According to LAK, VW2C2N (space group Amm2, #38) (on the lattice of NbW2C2N) has a DOS near EF (about ±0.2 eV) of 0.099 states/eV per atom.
At the DFT (PBEsol) level, Pt5Pd (space group Cmmm, #65) (+4.5% shear strain between [001] and [100]) shows a DOS near EF (about ±0.2 eV) of 1.716 states/eV per atom, an E_strain of 7.818 meV atom⁻¹ and a tangential stress of 3.878 GPa.
At the AM05 level, ZrNi6Al (space group P4/mmm, #123) (at 16 GPa) shows a DOS near EF (about ±0.2 eV) of 0.678 states/eV per atom.
According to r2SCAN meta-GGA, YHfZr2 (space group P4/mmm, #123) has a DOS near EF (about ±0.2 eV) of 1.599 states/eV per atom, a mean Fermi speed of 3.249 10⁵ m/s, an orientationally averaged unscreened plasma frequency of 5.047 eV, a ħω_p,ab of 5.167 eV, an intraband plasma energy for polarisation parallel to the c axis of 4.797 eV and a direction-averaged ρλ of 7.797 10⁻¹⁶ Ω m².
According to DFT-LDA, Rh5Pt (space group P4/mmm) (on the lattice of Pd5Pt) has a DOS near EF (about ±0.2 eV) of 1.615 states/eV per atom.
At the vdW-DF level, NbPt2S3Se3 (space group P3m1) shows a DOS near EF (about ±0.2 eV) of 0.300 states/eV per atom.
At the HISS level, ScZn3 (space group Fm-3m, #225) shows a DOS near EF (about ±0.2 eV) of 0.242 states/eV per atom and a mean Fermi speed of 9.942 10⁵ m/s.
According to HSE06 hybrid DFT, antiperovskite Co3MgC has a DOS near EF (about ±0.2 eV) of 0.635 states/eV per atom, a spin polarisation near the Fermi level of -80.12 % and a maximum atom-resolved spin moment of 1.887 Bohr magnetons.
According to DFT (PBEsol), HfTaN (space group Pmn21, #31) has a DOS near EF (about ±0.2 eV) of 0.265 states/eV per atom, a G_Hill of 145.8 GPa, a modulus of elasticity (Hill average) of 364.5 GPa, an orientationally averaged unscreened plasma frequency of 2.600 eV, a direction-averaged ρλ of 32.22 10⁻¹⁶ Ω m² and a Poisson's ratio (Hill) of 0.250.
At the SG4 level, CaPdAl6 (space group P4/mmm, #123) (-2.4% biaxial strain in the (001) plane) shows a DOS near EF (about ±0.2 eV) of 0.311 states/eV per atom and a half-trace of the in-plane stress tensor (compression negative) of -2.464 GPa.
According to HSE06 hybrid DFT, SrRhGa6 (space group P4/mmm) has a DOS near EF (about ±0.2 eV) of 0.283 states/eV per atom.
According to DFT-LDA, MgYAlGe2 (space group P3m1, #156) has a DOS near EF (about ±0.2 eV) of 0.169 states/eV per atom.
According to r2SCAN meta-GGA, delta-Ni2Al3 (space group P-3m1, #164) has a DOS near EF (about ±0.2 eV) of 0.236 states/eV per atom.
According to LDA+SOC, AlTe (space group Fm-3m, #225) (-0.75% uniaxial strain along [001]) has a DOS near EF (about ±0.2 eV) of 0.452 states/eV per atom and a mean Fermi speed of 9.660 10⁵ m/s.
According to OFR2, Nb5Mo3 (space group P4/mmm) (-1% biaxial strain in the (100) plane) has a DOS near EF (about ±0.2 eV) of 0.778 states/eV per atom.
At the TM level, Y2NBi (space group P4/nmm) shows a DOS near EF (about ±0.2 eV) of 0.104 states/eV per atom.